DFT results

| Compound | Symmetry | Functional | Result |
|---|---|---|---|
| KOCN | Ima2 | r2SCAN shifted to the HSE06 gap | real part of the refractive index for E ∥ a at 589 nm 1.46; n_b(589 nm) 1.66; index of refraction for c-polarized light (589 nm) 1.67 |
| CrSCl | Pmmn | r2SCAN+rVV10 shifted to the HSE06 gap | real part of the refractive index for E ∥ a at 589 nm 2.73; n_b(589 nm) 4.29; index of refraction for c-polarized light (589 nm) 2.47 |
| Bi2S3 | C2/m | r2SCAN shifted to the HSE06 gap + spin-orbit coupling | index of refraction at 19° to the a-axis for a wavelength of 589 nm 3.84; 589 nm refractive index for polarization 25° off the c-axis 4.17; n_b(589 nm) 4.69 |
| Ca₃ZnO₄ | Cmmm | r2SCAN shifted to the HSE06 gap | real part of the refractive index for E ∥ a at 589 nm 1.93; n_b(589 nm) 1.93; index of refraction for c-polarized light (589 nm) 1.94 |
| CsNiFeF₆ | Imma | r2SCAN+U shifted to the HSE06 gap | real part of the refractive index for E ∥ a at 589 nm 1.57; n_b(589 nm) 1.54; index of refraction for c-polarized light (589 nm) 1.57 |
| PrAlO3 | R-3c | r2SCAN shifted to the HSE06 gap | n(E ⊥ c) at 589 nm 2.04; index of refraction for c-polarized light (589 nm) 2.02 |
| Mn₅FeO₁₂ | C2/m | r2SCAN+U+rVV10 shifted to the HSE06 gap | refractive index n for 589 nm light polarised normal to (001) 2.28; real part of the refractive index for E ∥ a at 589 nm 2.89; n_b(589 nm) 2.90 |
| LiRhCl₄ | P2/m | r2SCAN+rVV10 shifted to the HSE06 gap | 589 nm refractive index for polarization 44° off the c-axis 2.16; index of refraction at 43° to the a-axis for a wavelength of 589 nm 2.20; n_b(589 nm) 2.31 |